Calculations on the gas-phase reaction MoOCl4 + cyclo[CH2SiH2CH2SiH2] → MoO(CH2SiH2CH2SiH2Cl)Cl3 (second reactant: a molecular model of a carbosilane ring of two Si; surface modeled: a low-k organosilicate) with PBE0-D3(BJ)//ωB97X-D3(BJ) (remark: not checked against measurements) yield a reaction enthalpy at 298 K of -105.9 kJ/mol.

Calculations on the reaction Ru(EtCp)2* → Ru(cyclo[C(CHCH3)CHCHCHCH])(EtCp)* + H* on Ru(0001) with harmonic transition-state theory on RPBE//rev-vdW-DF2 yield a log10 of the backward rate constant in s⁻¹ (300 °C, per site at unit coverages) of -0.6 and a log10 of the reaction probability per collision from the gas (300 °C) of -14.8.

With ωB97M-V//ωB97X-D3(BJ), we obtain for gaseous Fe(CO)3(NCMe) (name: (acetonitrile)tricarbonyliron) (remark: not checked against measurements) a vertical ionization energy of 6.62 eV, an adiabatic electron affinity of 0.53 eV and an anion vertical detachment energy of 1.02 eV.

With r2SCAN ΔSCF on r2SCAN+rVV10 geometries, we obtain for a Br atom (bonded to Br) of intact adsorbed Br2 on NH2- and NH-covered beta-phase Si3N4(0001) (6.0 and 6.0 per nm², respectively) (coverage 0.67 per nm²) (remark: not checked against measurements; less sure, as electrons probably drifted into a level that the hole pulls down) a core-level Br 3d5/2 binding-energy shift (relative to Br bonded to Br in gaseous Br2) of -4.76 eV and a final-state (screening) part of the Br 3d5/2 shift (relative to Br bonded to Br in gaseous Br2) of -2.09 eV.

Calculations on a near-interface Si dangling bond with three Si neighbours in HfO2/SiO2/Si(001) (0.4 Å into the Si from interface 1, the upper (001) face of Si against SiO2, total charge 0, reaction: Si-H → bare Si + H in a nearby bond) with r2SCAN + transition-state theory with a kT/h prefactor (remark: one path at one site in one model; the products have a lower arrangement; the same calculation in HSE06 missed its lab check) yield a log10 of the zero-point-corrected reverse rate per second (at 125 °C) of 5.4 and a log10 of the zero-point-corrected reverse rate per second (at 400 °C) of 8.7.

Calculations on the reaction Al(iPr-amd)(C2H5)* → Al(iPr-amd)* + C2H5* on Al/Ni-terminated NiAl(110) (iPr-amd: N,N'-diisopropylacetamidinate) with rev-vdW-DF2 (remark: this method puts whole depositions too far uphill) yield a reaction energy (each species adsorbed separately) of 0.38 eV.

Calculations on MoCl5 adsorbed on a full inhibitor layer of ethanol (bound by EtOH → C2H5O* + ½ H2; 4.2 per nm²), less one molecule per cell, on bare Pt(111) (1.67 nm² cell) with r2SCAN+rVV10 yield a shortest distance from the molecule's Cl to the surface's Pt of 2.38 Å, a shortest distance from the molecule's Mo to an inhibitor's O of 2.24 Å, a height of the precursor's Mo above the undisturbed layer's top heavy atom of 1.0 Å and a net Bader charge of the adsorbed molecule of -0.66 e.

Calculations on the gas-phase reaction TiCp(NH2)3 → TiCp(NH2)2 + NH2 with CCSD(T)//PBE0-D3(BJ) (remark: not checked against measurements) yield a bond dissociation enthalpy at 298 K of 322.9 kJ/mol.

With harmonic transition-state theory on rev-vdW-DF2, we obtain for the splitting of surface-bound WO into adsorbed tungsten and oxygen atoms on Si-terminated tetragonal WSi2(112) (remark: this method missed its lab check on barriers; the saddle has no imaginary mode on a rigid slab; a much lower path may exist) a log10 of the forward rate constant in s⁻¹ (200 °C) of -5.1, a log10 of the forward rate constant in s⁻¹ (300 °C) of -2.1 and a log10 of the forward rate constant in s⁻¹ (400 °C) of 0.1.

Calculations on the conversion of adsorbed NH3 and adsorbed oxygen into adsorbed NH2 and adsorbed OH on Ni/Si-terminated NiSi(111) with rev-vdW-DF2 (remark: not checked against measurements) yield a reaction energy (each species adsorbed separately) of 0.03 eV.

Calculations on randomly placed interstitial B atoms in W (Im-3m) (3.0 per 100 lattice sites, atoms at rest, averaged over directions) with r2SCAN + Kubo-Greenwood on PBEsol geometries (remark: not checked against measurements; spin-orbit coupling, which is left out, would probably raise it) yield a residual resistivity of 17.7 μΩ cm and a residual resistivity per defect concentration of 5.9 μΩ cm per % of sites.

Calculations on the gas-phase dissociation Ru(CO)4(NMe3)⁺ → Ru(CO)3(NMe3)⁺ + CO with ωB97M-V//ωB97X-D3(BJ) (remark: not checked against measurements; far from the other functionals) yield a dissociation energy at 0 K of 0.94 eV.

Calculations on the initial uptake of bis(tert-butylimido)bis(dimethylamido)molybdenum with no inhibitor on clean molybdenum (110) versus OH-terminated amorphous Ta2O5 (4.7 OH/nm²) (precursor at 10 Pa) with transition-state theory on r2SCAN+rVV10 (no better than guessing on published processes) (remark: this method missed its lab check on sticking probabilities; first steps on ideal surfaces, not a film's selectivity; one patch of a glass that a learned potential made; the slab has a lower form; this approach missed its lab check on selectivity; uptake on Mo(110) may be too high; uptake on Ta2O5 may be too high) yield a log10 of the uptake rate on Mo(110) over that on Ta2O5 (150 °C) of 0.0, a log10 of the uptake rate on Mo(110) over that on Ta2O5 (250 °C) of 0.0 and a log10 of the uptake rate on Mo(110) over that on Ta2O5 (350 °C) of 0.0.

Calculations on the reaction Si-H + H2 → Si-H + H2 of one molecule with one Si-H bond in hydrogenated a-SiC containing 42 atom % H (Si40C44H60 supercell) (at one 1.5 Å bond picked for a low product, with the attacked Si bonded to 1 H and 3 C, and the leaving H to 1 Si, before the molecule comes) with r2SCAN+rVV10 (remark: the glass is a bond-switching model) yield a Bader charge of the attacked Si of 2.70 e and a Bader charge of the leaving H of -0.67 e.

Calculations on gaseous AlMe(SMe) (name: (methanethiolato)(methyl)aluminium) with binary-encounter-Bethe (BEB) theory on Hartree-Fock orbitals with an ωB97M-V threshold (remark: not checked against measurements) yield a total electron-impact ionization cross section at 8 eV of 0.196 Å², a total electron-impact ionization cross section at 10 eV of 0.739 Å², a total electron-impact ionization cross section at 12 eV of 1.70 Å², a total electron-impact ionization cross section at 15 eV of 3.38 Å², a total electron-impact ionization cross section at 20 eV of 6.55 Å² and a total electron-impact ionization cross section at 30 eV of 10.5 Å².

With DFT-HSE06, we obtain for a fluorine substitutional on oxygen (F_O) in ordered Hf0.5Zr0.5O2 (#7) (polar orthorhombic phase, Hf and Zr in alternate (001) planes, charge 0, spin 1/2, on the O site with 1 Hf and 2 Zr at a mean 2.11 Å, about C1 symmetry, nucleus: F with 2 Zr at 2.20 to 2.30 Å, 1 Hf at 2.23 Å and 1 O at 2.47 Å, part of the defect, 2.2 Å from the atom with the most spin) a net spin on the atom (in its Voronoi cell) of 0.018 electrons and a net p spin on the atom (in its PAW sphere) of 0.001 electrons.